formula; symmetry; case; functional; result
Zn8Hf9N18; P3m1; -; r²SCAN; net magnetization 0.00 μB per atom
Co12Zn4N3; Im-3m, cubic; -; r²SCAN; average volume per atom 10.5 Å³/atom
Mg2MnN2; C2/m, monoclinic; -; r2SCAN+rVV10; "maximum magnetic moment on an individual atom 2.93 μB; μ_0M_s 0.00 T; energy change from FM to the most stable non-FM ordering -186 meV per magnetic atom"
Ni3InGa3(0001) slab; P-3m1, trigonal; no spin; r²SCAN; E_vac − EF 4.31 eV
Zn3Be8GaTe12; P1; -; r2SCANh; enthalpy of formation -0.47 eV atom⁻¹
Pb2Ho2O7; Fd-3m; -; r²SCAN; average volume per atom 13.7 Å³/atom
Ti4Nb2SnB10S2; P-3m1, trigonal; -; r²SCAN; "density ρ 5.23 g/cm^3; formation energy ΔEcp relative to the most competing phases 40 meV per atom; cohesive energy per atom 6.40 eV atom⁻¹; DOS at the Fermi level 0.15 per eV per atom"
Sc12Co2IrSnSi2; Immm, orthorhombic; -; r²SCAN; average volume per atom 20.2 Å³/atom
Sc4V6C9; Cm, monoclinic; -; r²SCAN; net magnetization 0.00 μB per atom
ZrWMn(010) slab; Imma, orthorhombic; -; r²SCAN; specific surface energy 2.51 J m-2
Li6AgPb8Cl24; C2, monoclinic; -; HSEsol; computed band-gap energy 1.33 eV
FeSe; I-4m2; -; HSE06; computed direct band gap 2.86 eV
CoBe12; I4/mmm, tetragonal; -; r²SCAN; enthalpy of formation -0.01 eV atom⁻¹
HgZnBe2Te4; I-4, tetragonal; -; r2SCAN+rVV10; enthalpy of formation -0.39 eV atom⁻¹
La3ZnInS7; P6_3, hexagonal; -; r2SCAN+rVV10; "modulus of rigidity 25 GPa; elastic modulus (E) 65 GPa"
Sr12Ga8Al6O32Te; I-4, tetragonal; -; r²SCAN; net magnetization 0.00 μB per atom
InAl2As3; Cmc2_1, orthorhombic; -; r2SCAN, without spin-orbit coupling, over all directions; electron effective mass 0.19 m0
NaCuHgHfO4; P-1, triclinic; -; HSE06; net magnetization 0.00 μB per atom
Rb31RaAcTi7O32; P1; -; r2SCANh; "density ρ 4.15 g/cm^3; formation energy ΔEcp relative to the most competing phases 16 meV per atom"
BaZrN2; P4/nmm, tetragonal; -; HSE06; enthalpy of formation -1.38 eV atom⁻¹
Sc2Th2CN3(01-12) slab; R-3m, rhombohedral; -; r²SCAN; specific surface energy 0.94 J m-2
Ca3Cu4Zn4; I-43m, cubic; -; r²SCAN; average volume per atom 18.9 Å³/atom
LaMg2PN4; P3_121, trigonal; -; r²SCAN; bulk modulus B0 140 GPa
Ba2Sr2NiCu4Ga; P2_1/m, monoclinic; -; r²SCAN; "modulus of rigidity 12 GPa; elastic modulus (E) 30 GPa"
Hf3GaPb2B3; P321; -; GGA-PBEsol; enthalpy of formation -0.58 eV atom⁻¹
TiGe23N32; R-3m, rhombohedral; -; r2SCANh; average volume per atom 9.8 Å³/atom
Ca5LaCu16Al7; Cm; -; r²SCAN; bulk modulus B0 72 GPa
B2 TiRu(100) slab; -; -; r²SCAN; specific surface energy 2.98 J m-2
LaAlI6; P-1, triclinic; -; r2SCAN+U, at the ground state's structure; estimated depth of the Ce³⁺ 5d level below the conduction band edge 0.60 eV
KLiSn2; I41/acd; -; r2SCAN+rVV10; "modulus of rigidity 7 GPa; elastic modulus (E) 17 GPa"
MgCu3(11-26) slab; R-3m, rhombohedral; -; r²SCAN; specific surface energy 1.41 J m-2
PbHf2SnSe2S4; Pmn2_1, orthorhombic; -; r2SCAN+rVV10; computed band-gap energy 1.14 eV